crystal; space group; method; result
AuSrSi₂; P2₁/m; r2SCAN; average imaginary part of the interband relative permittivity (800–2500 nm) 17
YZrGa6; P4/mmm; r2SCAN; atomic volume 18.1 Å³/atom
ScTl₂SbTe₄; P2/m; r2SCAN+rVV10; "electron effective mass along a direction 8° from [101] 0.18 m₀; b-axis electron effective mass 0.31 m₀; electron effective mass along a direction 14° from [101̄] 0.90 m₀"
AlSr₃HO₄; I4/mcm; r2SCAN; bulk modulus B0 93 GPa
Sc3Ga2; P4/mbm; r2SCAN; "spectral extent of optical hyperbolicity 0.00 eV; average imaginary part of the interband relative permittivity (800–2500 nm) 44"
C₁₂H₈Cl₄N₂; C2/c; r2SCAN+rVV10 shifted to the HSE06 gap; "refractive index at 589 nm for light polarized along b 1.69; 589 nm index of refraction with vibration direction nearly normal to (001) 2.00; index of refraction at 7° to the a-axis for a wavelength of 589 nm 2.26"
YOHSe; P2₁/m; r2SCAN; "average Bader volume of Y 14.1 Å³; average Bader volume of O 15.0 Å³; average Bader volume of H 2.5 Å³; average Bader volume of Se 35.6 Å³"
Zn₉Ru₂Ca₃; Immm; r2SCAN; "interband contribution to ε2 at 3 eV 9.1; interband contribution to ε2 at 5 eV 4.4"
SrN₃Cl; P2₁/m; r2SCAN; "hole effective mass at 13° from the a axis 4.2 m₀; hole effective mass at 13 degrees from the direction perpendicular to the ab plane 13 m₀; b-axis hole mass mh,b 22 m₀"
CsRb2TiCl6; Pmmn; r2SCAN+U+rVV10; μ_0M_s 0.033 T
SnMgY; I4/mmm; r2SCAN; D(EF) with spin-orbit interaction 0.33 per eV per atom
Zn₄MgLa; P6/mmm; r2SCAN; "interband contribution to ε2 at 0.5 eV 45; interband contribution to ε2 at 0.75 eV 53; interband contribution to ε2 at 1 eV 46; interband contribution to ε2 at 1.25 eV 26; interband contribution to ε2 at 1.5 eV 21; interband contribution to ε2 at 2 eV 19"
ordered Ba₁.₅Ca₀.₅PCl; Cm; r2SCAN+rVV10; "b-axis hole mass mh,b 4.2 m₀; mh* along c 5.0 m₀; hole effective mass perpendicular to the bc plane 24 m₀"
VAlGd₃S₇; P6₃; r2SCAN; E_f -1.99 eV per atom
RuNi₃Ca₂Ge₄; P4̄m2; r2SCAN; "spectral extent of optical hyperbolicity 0.00 eV; average imaginary part of the interband relative permittivity (800–2500 nm) 38"
Pt₂Sr₃Sb₃; Cmcm; r2SCAN+rVV10; "reflection dip wavelength λ_dip 500 nm; reflectance at the dip minimum 38 %"
In₂Ag₄La; I4/mmm; r2SCAN; "stiffness coefficient c11 135 GPa; stiffness coefficient c12 62.0 GPa; stiffness coefficient c13 45.9 GPa; stiffness coefficient c33 144 GPa; stiffness coefficient c44 23.7 GPa; stiffness coefficient c66 22.1 GPa"
Mg5CuAg4; P4/mmm; r2SCAN; "spectral extent of optical hyperbolicity 0.00 eV; average imaginary part of the interband relative permittivity (800–2500 nm) 13"
Ti₂Sr₂As₂OF₂; I4/mmm; r2SCAN; "stiffness coefficient c11 171 GPa; stiffness coefficient c12 82.1 GPa; stiffness coefficient c13 42.9 GPa; stiffness coefficient c33 97.4 GPa; stiffness coefficient c44 46.2 GPa; stiffness coefficient c66 66.9 GPa"
ScZr4; Imma; r2SCAN; average imaginary part of the interband relative permittivity (800–2500 nm) 45
Rb2CuMgF6; P4/mmm; r2SCAN; "Cu–F nearest-neighbor distance 2.01 Å; Mg–F nearest-neighbor distance 2.02 Å; Rb–F nearest-neighbor distance 2.85 Å"
NbTiRaNaO₆; F4̄3m; r2SCAN; conduction-band effective mass 0.60 m₀
beta-MoB; Cmcm; r2SCAN; "occupation n_4d per Mo atom 5.1; Mo 4d-band center vs. EF (occupied states) -3.79 eV; occupation n_2p per B atom 2.4; B 2p-band center vs. EF (occupied states) -5.46 eV"
Mn₂BiCaO₆; Pmn2₁; r2SCAN+U; "occupation n_6s per Bi atom 1.8; Bi 6s-band center vs. EF (occupied states) -9.13 eV; occupation n_6p per Bi atom 1.2; Bi 6p-band center vs. EF (occupied states) -4.81 eV; occupation n_3d per Mn atom 4.9; Mn 3d-band center vs. EF (occupied states) -4.57 eV"
PdCd₂K₃F₉; P3̄m1; r2SCAN; "occupation n_3p per K atom 6.0; occupied K 3p band center relative to the valence band maximum -12.57 eV; occupation n_4d per Cd atom 9.9; occupied Cd 4d band center relative to the valence band maximum -6.55 eV; occupation n_4d per Pd atom 8.3; occupied Pd 4d band center relative to the valence band maximum -1.78 eV"
Y2Ag4Al3; Fmmm; r2SCAN; "bare intraband plasma frequency ħω_p 4.38 eV; minimum Drude plasma frequency over polarization directions 3.78 eV; lowest plasmon frequency 12.21 eV; plasmonic figure of merit −ε′/ε″ at 633 nm 0.04; solar absorptance of an opaque sample 40 %; light transmittance τv of a 10 nm layer 22 %"
Al₂Sr₂BaAs₄; C2/m; r2SCAN+rVV10; bulk modulus B0 34 GPa
La₅Te₆; C2/m; r2SCAN+rVV10; "stiffness coefficient c11 77.8 GPa; stiffness coefficient c12 21.8 GPa; stiffness coefficient c13 36.2 GPa; stiffness coefficient c22 77.0 GPa; stiffness coefficient c23 35.8 GPa; stiffness coefficient c33 63.3 GPa"
Mn3Co5; Cmmm; r2SCAN; "stiffness coefficient c11 306 GPa; stiffness coefficient c12 136 GPa; stiffness coefficient c13 138 GPa; stiffness coefficient c22 356 GPa; stiffness coefficient c23 84.5 GPa; stiffness coefficient c33 360 GPa"
Ga₄In₂Ca₃; P3m1; r2SCAN; computed E_gap 0.00 eV
PuLi₂F₆; P3̄1m; r2SCAN; magnetic moment per atom 0.44 Bohr magnetons per atom
ZnPt₄La; F4̄3m; r2SCAN; "orbital-resolved DOS at EF for La 5d (eV⁻¹ per La atom) 0.14; orbital-resolved DOS at EF for La 4f (eV⁻¹ per La atom) 0.075; orbital-resolved DOS at EF for Pt 5d (eV⁻¹ per Pt atom) 0.32; orbital-resolved DOS at EF for Zn 3d (eV⁻¹ per Zn atom) 0.002"